1. TaWN$_{2}$ (tantalum tungsten nitride) (Pmm2, No. 25), (001) biaxial strain, ε = +0.75%: MACE-MPA-0 (machine-learned potential) energy relative to the unstrained structure 2.498 meV atom⁻¹, average in-plane stress (σ$_{xx}$ + σ$_{yy}$)/2 (tensile > 0) 5.106 GPa
2. AgTaO$_{3}$ (silver tantalum oxide) (R$\bar{3}$c, No. 167), uniaxially strained by +4.5% along [1$\bar{1}$00], zero transverse strain: PBEsol energy relative to the unstrained structure 20.80 meV atom⁻¹, uniaxial stress (+ tensile, − compressive) 12.18 GPa
3. AlGa$_{3}$B$_{4}$N$_{4}$P$_{4}$ (P$\bar{6}$m2, No. 187), +3% biaxial strain parallel to (0001), zero out-of-plane strain: PET-OMat-S+D3(BJ) (machine-learned potential) energy relative to the unstrained structure 43.02 meV atom⁻¹, average in-plane stress (σ$_{xx}$ + σ$_{yy}$)/2 (tensile > 0) 14.86 GPa
4. InAlAsSb (R3m), -3.6% biaxial strain in the (0001) plane, other dimensions held: PET-OMAD-S (machine-learned potential) energy relative to the unstrained structure 32.08 meV atom⁻¹, average in-plane stress (σ$_{xx}$ + σ$_{yy}$)/2 (tensile > 0) -5.415 GPa
5. Au2AgSn (P-6m2), +1% biaxial strain in the (0001) plane: PET-OMAD-S (machine-learned potential) energy relative to the unstrained structure 1.350 meV atom⁻¹, average in-plane stress (σ$_{xx}$ + σ$_{yy}$)/2 (tensile > 0) 1.048 GPa
6. Ge7C (C2/m), +2.25% biaxial strain in the (001) plane: PET-OMAD-S (machine-learned potential) energy relative to the unstrained structure 9.787 meV atom⁻¹, average in-plane stress (σ$_{xx}$ + σ$_{yy}$)/2 (tensile > 0) 3.426 GPa
7. Al2NP (R3m), +2.4% biaxial strain in the (0001) plane, other dimensions held: LDA energy relative to the unstrained structure 12.47 meV atom⁻¹, average in-plane stress (σ$_{xx}$ + σ$_{yy}$)/2 (tensile > 0) 5.730 GPa
8. Zn$_{5}$SSe$_{3}$Te (Imm2, No. 44), (001) biaxial strain, ε = +0.8%: PET-OMAD-S (machine-learned potential) energy relative to the unstrained structure 0.676 meV atom⁻¹, average in-plane stress (σ$_{xx}$ + σ$_{yy}$)/2 (tensile > 0) 0.586 GPa
9. Ru, (10$\bar{1}$0) biaxial strain, ε = -3%: EAM (force field) energy relative to the unstrained structure 68.42 meV atom⁻¹, average in-plane stress (σ$_{xx}$ + σ$_{yy}$)/2 (tensile > 0) -28.77 GPa
10. Ruddlesden-Popper Sr$_{2}$SnO$_{4}$ (I4/mmm, No. 139), +1% biaxial strain parallel to (001), zero out-of-plane strain: rigid-ion Morse (force field) energy relative to the unstrained structure 2.448 meV atom⁻¹, average in-plane stress (σ$_{xx}$ + σ$_{yy}$)/2 (tensile > 0) 2.534 GPa
11. SrAl$_{2}$Si$_{2}$ (strontium aluminum silicide) (P$\bar{3}$m1, No. 164), (0001) biaxial strain, ε = -1.5%: PET-MAD-S 1.6 (machine-learned potential) energy relative to the unstrained structure 4.573 meV atom⁻¹, average in-plane stress (σ$_{xx}$ + σ$_{yy}$)/2 (tensile > 0) -2.187 GPa
12. InN (indium nitride), [11$\bar{2}$0], [0001] shear strain component = +1.5%: PBE+D3(BJ) energy relative to the unstrained structure 0.464 meV atom⁻¹, τ 0.633 GPa